PBEsol run on ZrTi2CdIn2 [I4/mmm] finished: density of states within about 0.4 eV of the Fermi level = 0.891 states/eV per atom, shear modulus (Hill average) = 56.06 GPa, Young's modulus (Hill average) = 143.1 GPa, elastic constant C11 = 157.7 GPa, elastic constant C12 = 83.28 GPa, elastic constant C13 = 79.80 GPa
LDA run on zirconium titanium nitride (Zr₃Ti₅N₄) [#44] finished: density of states within about 0.4 eV of the Fermi level = 0.564 states/eV per atom
optB86b-vdW run on intermetallic Ba₂Zn₃ [#12] finished: density of states within about 0.4 eV of the Fermi level = 0.695 states/eV per atom
r2SCAN run on intermetallic CaSrAu₄ [#12] finished: density of states within about 0.4 eV of the Fermi level = 0.321 states/eV per atom, highest zone-centre vibration of the computed cell = 176.9 cm⁻¹